hafnia (Pca21, orthorhombic), Ta-for-Hf substitution, total spin moment of 1 μB in the -4 charge state and 0 μB in the -5 charge state by DD-r2SCAN (remark: an unsure charge correction; such values missed their lab check) => relaxation energy (charge -4, from the geometry of charge -5) 0.79 eV, Huang Rhys factor (charge -4, from the geometry of charge -5) 24, effective phonon energy (charge -4, along the -4/-5 configuration coordinate) 24 meV, relaxation energy (charge -5, from the geometry of charge -4) 0.76 eV, Huang Rhys factor (charge -5, from the geometry of charge -4) 22, effective phonon energy (charge -5, along the -4/-5 configuration coordinate) 25 meV
β-silicon nitride, complex formed by the N vacancy and a Si-on-N antisite, at N sites with 3 Si neighbors (average 1.73 Å) and 3 Si neighbors (average 1.74 Å), spin moment 1 μB in the +1 charge state and 0 μB in the 0 charge state, with the 0 charge state in a metastable structure by HISS (remark: such values missed their lab check) => relaxation energy (charge +1, from the geometry of charge 0) 1.01 eV, Huang Rhys factor (charge +1, from the geometry of charge 0) 17, effective phonon energy (charge +1, along the +1/0 configuration coordinate) 51 meV, relaxation energy (charge 0, from the geometry of charge +1) 1.03 eV, Huang Rhys factor (charge 0, from the geometry of charge +1) 17, effective phonon energy (charge 0, along the +1/0 configuration coordinate) 55 meV
α-quartz SiO2 (P3221), As on Si's site next to a vacancy of O, net spin 1 μB at charge +2 and 0 μB at charge +1, in a metastable form at charge +1 by DFT (r2SCAN) (remark: it has rearranged away from the named sites; an unsure charge correction; from an extrapolated curve; such values missed their lab check) => relaxation energy (charge +2, from the geometry of charge +1) 1.02 eV, Huang Rhys factor (charge +2, from the geometry of charge +1) 26